NiRh2InB [P4/mmm], (100) surface, sites: 2 by RPA, on RPBE's structures -> E_ads(H) from the RPA -0.47 eV, RPA adsorption energy of CO -1.34 eV, E_ads(H) − E_ads(CO) (RPA) 0.87 eV
Hg₈Cd₁₅NbSe₁₆S₈ [No. 1] by r2SCAN+rVV10 -> ρ 6.15 g/cc, ΔE vs. competing phases 92 meV/atom, cohesive energy E_c 2.62 eV atom⁻¹, total density of states (TDOS) at E_F 0.06 per eV per atom
InHf3N2 [P63/mmc], (10-10) surface by the study of adsorption in HSE06+D4 (starting from r2SCAN's structures) -> adsorption energy of hydrogen from HSE06 with the D4 dispersion correction -0.84 eV
Cu₄O(AsO₄)₂ [No. 2] by DFT-r2SCAN -> highest magnetic moment on any atom 0.66 Bohr magnetons, μ_0M 0.00 T, E(lowest non-FM order) − E(FM) -20 meV per magnetic atom
ScTeBr [Pmmn], interstitial H by r2SCAN+rVV10, against HSE06's band edges -> ΔE_form(H_i, q = +1) at the VBM 1.29 eV
Sb₄SiSe₄ [No. 164] by r2SCAN+rVV10 -> total magnetic moment per atom 0.00 μB per atom
ZnGa₂GeN₄ (103) surface [No. 121] by r2SCAN+rVV10 -> surface energy σ 2.61 J/m²
ordered Ga₀.₇₅Al₀.₂₅P [No. 121] by HSE06 with spin-orbit coupling -> bandgap calculated using HSE06 with SOC 2.25 eV, split-off energy Δ_0 at the valence-band maximum in HSE06 0.087 eV, HSE06 spin-splitting energy ΔE at the VBM 0.000 meV, linear spin-splitting coefficient at the valence band maximum (HSE06) 0.00 eV Å, HSE06 Rashba fraction of the VBM spin texture 0.00 %, spin splitting at the bottom of the conduction band with the HSE06 hybrid functional 1 meV
CaMgNi₄ (331) surface [No. 216] by DFT-r2SCAN -> surface energy σ 1.54 J/m²
rutile WO2 [P42/mnm], (110) surface by DFT-r2SCAN -> vacuum work function 5.04 eV [measured: WO2 (P21/c): work function 4.95 eV]
ordered BeSn₀.₅Si₀.₅As₂ [No. 82], Si-site Cr by r2SCAN, against HSE06's band edges -> acceptor CTL w.r.t. VBM 0.74 eV, deepest defect energy level (above the VBM or below the CBM, whichever is closer) 0.57 eV, peak emission energy E_em of the defect 0.56 eV, classical carrier capture barrier ΔE_b 0.45 eV
La₂Ir₃Sn₅ [No. 72] by DFT-r2SCAN -> calculated electronic band gap 0.00 eV
scheelite-type CaMoO4 [I41/a] by HSE06 with spin-orbit coupling where it matters, over all directions -> average electron effective mass 2.79 m₀
Co3PbSn5 [C2/m] by DFT-r2SCAN -> G-modulus 45 GPa, Young's modulus (Y) 115 GPa
Sr₁₅MgNb₈O₂₄N₈ [No. 8] by DFT-HSE06 -> calculated electronic band gap 1.47 eV
Sc₆FeSb₂ [No. 189] by DFT-PBEsol -> ρ 4.98 g/cc, ΔE vs. competing phases -9 meV/atom, total density of states (TDOS) at E_F 1.00 per eV per atom
GaGeO3 [C2/c], (100) surface by DFT-r2SCAN -> surface energy σ 0.30 J/m²
LiGaO₂ (lithium gallate) [No. 33], (010) slab, atoms: as cut by r2SCAN+rVV10 -> ionisation energy I at the semilocal level 6.61 eV, electron affinity (semilocal DFT) 2.67 eV
LaIn₄ [No. 65] by DFT-r2SCAN -> ΔH_f -0.46 eV atom⁻¹
ErFeRu [No. 74] by r2SCAN+rVV10 -> ΔH_f -0.29 eV atom⁻¹
TiSi₂O₆ [No. 15], Si-site Cr by r2SCAN, against HSE06's band edges -> donor level below the CBM 2.81 eV, acceptor CTL w.r.t. VBM 4.27 eV, deepest defect energy level (above the VBM or below the CBM, whichever is closer) 2.40 eV
Li2CdGeO4 [Pmn21] by DFT-r2SCAN -> ΔH_f -1.93 eV atom⁻¹
GeTe₃ [No. 1] by r2SCAN+rVV10 -> bulk modulus K 29 GPa
ordoñezite (zinc antimonate) by DFT-HSE06 -> electron Fermi-surface complexity factor calculated with the HSE06 hybrid functional 1, HSE06 conduction-band effective mass in the light-mass direction 0.23 m₀, HSE06 conduction-band effective mass in the heavy-mass direction 0.28 m₀, HSE06 minimum direct CB1–CB2 splitting near the CBM 2.47 eV, assured electron complexity factor (HSE06) 1, assured HSE06 electron DOS effective mass 0.26 m₀